Within r²SCAN ΔSCF on HSE06 geometries, an In atom (bonded to 5 O at 2.04 to 2.35 Å; 2.5 Å from the defect's centre; 4.5 Å into the amorphous InGaZnO4 from the interface) at C on O's site with added H (charge +5; 5.2 Å into the amorphous InGaZnO4 from the interface) in a stack of non-crystalline SiO2 layer over a non-crystalline InGaZnO4 underlayer (remark: atoms' shifts narrowly missed their lab check; one small model of the interface; includes a wider rearrangement of the stack; an unsure alignment; atoms move off their sites) is found to have an In 3d binding energy shift relative to the average inside the defect-free amorphous InGaZnO4 of 0.68 eV.

Within r²SCAN ΔSCF, an In atom (neighbours O at 2.07, 2.19, 2.21, 2.24 and 2.31 Å; H at 1.80 Å; nearest metal Ga at 3.07 Å; 1.8 Å from the defect) at interstitial H (charge -1; as H on metal; nearest metals In at 1.8 Å, In at 1.9 Å, In at 2.9 Å, In at 3.2 Å and In at 3.3 Å) in a-InGaO (In:Ga = 3:1) (remark: not checked against measurements; a learned potential made the glass; usually not the lowest form at this charge; without the cell's charged background, about 0.2 eV higher per unit of positive charge) is found to have a core-electron binding energy shift ΔCEBE of In 3d from the In mean in the defect-free film of -0.41 eV.

An In atom (with a share of the trapped electrons; neighbours O at 2.17, 2.18, 2.23, 2.25 and 2.27 Å; nearest metal Ga at 2.70 Å; 4.92 Å from the defect) at an O vacancy holding one H (charge -1; as H on metal; the missing O was bonded to 1 In and 2 Ga; nearest metals Ga at 1.8 Å, In at 2.4 Å, Ga at 2.8 Å, In at 3.4 Å and Ga at 3.5 Å) in non-crystalline In–Ga–Zn oxide with [In]:[Ga]:[Zn] = 3:2:1 was studied in LAK ΔSCF on r²SCAN geometries (remark: not checked against measurements; a learned potential made the glass; it may ionize in a larger cell; metals trap two of the electrons, and in HSE06 such forms are almost never as stable as charge +1; without the cell's charged background, about 0.2 eV higher per unit of positive charge), where its core-electron binding energy shift ΔCEBE of In 3d from the In mean in the defect-free film equals -0.98 eV.

An In atom (with a share of the trapped electrons; neighbours O at 2.09, 2.15, 2.19 and 2.45 Å; nearest metal Zn at 2.65 Å; 1.82 Å from the defect) at an O vacancy holding one H (charge -1; as H on metal; the missing O was bonded to 2 In, 1 Ga and 1 Zn; nearest metals In at 1.8 Å, Zn at 1.9 Å, Ga at 2.3 Å, In at 2.6 Å and Zn at 3.0 Å) in amorphous InGaZnO4 (a-InGaZnO4) was studied in LAK ΔSCF on r²SCAN geometries (remark: not checked against measurements; a learned potential made the glass; it may ionize in a larger cell; metals trap two of the electrons, and in HSE06 such forms are almost never as stable as charge +1; without the cell's charged background, about 0.2 eV higher per unit of positive charge), where its core-electron binding energy shift ΔCEBE of In 3d from the In mean in the defect-free film equals -1.22 eV.

An In atom (neighbours O at 2.12, 2.12, 2.17, 2.18 and 2.44 Å; H at 1.93 Å; nearest metal Ga at 3.06 Å; 1.93 Å from the defect) at interstitial H (charge -1; as H on metal; nearest metals In at 1.9 Å, In at 1.9 Å, Ga at 2.3 Å, In at 3.2 Å and Ga at 3.3 Å) in a-InGaO (In:Ga = 2:1) was studied in LAK ΔSCF on r²SCAN geometries (remark: not checked against measurements; a learned potential made the glass; usually not the lowest form at this charge; without the cell's charged background, about 0.2 eV higher per unit of positive charge), where its core-electron binding energy shift ΔCEBE of In 3d from the In mean in the defect-free film equals -0.04 eV.

An O self-interstitial adjacent to Mo at the In position (O(i)–Mo(In)) in cubic In2O3 (charge +3, on the In site with 6 O at 2.13 to 2.23 Å, atom: In with 6 O at 2.08 to 2.41 Å, 3.3 Å from the defect) was studied in PBEsol ΔSCF on r²SCAN geometries (remark: such values missed their lab check, which had only other elements), where its ΔE_B(In 3d) relative to the same site in the perfect lattice equals 1.19 eV and its In 3d binding energy minus its site-averaged value in the defect-free lattice equals 1.21 eV.

Within LAK ΔSCF on r²SCAN geometries, the metal atom (of those within 4 Å) whose 1s level changes most at an O vacancy (charge +2) in non-crystalline In–Ga–Zn oxide with [In]:[Ga]:[Zn] = 2:1:3 (remark: not checked against measurements; a learned potential made the glass; without the cell's charged background, about 0.2 eV higher per unit of positive charge; some sites include a lasting rearrangement of the glass) is found to have a mean In 3d core-level binding-energy shift over 13 In sites (relative to the In mean in the defect-free film) of 0.34 eV, a minimum In 3d core-level binding-energy shift over 13 In sites (relative to the In mean in the defect-free film) of -0.13 eV, a maximum ΔE_B(In 3d) over 13 In-occupied sites, referenced to the mean for In in the defect-free film of 1.20 eV, a site-averaged In 3d CLS in 4-fold oxygen coordination (3 sites, site BE minus mean In BE in the defect-free film) of 0.29 eV, a site-averaged In 3d CLS in 5-fold oxygen coordination (8 sites, site BE minus mean In BE in the defect-free film) of 0.22 eV and a mean Zn 2p core-level binding-energy shift over 17 Zn sites (relative to the Zn mean in the defect-free film) of 0.40 eV.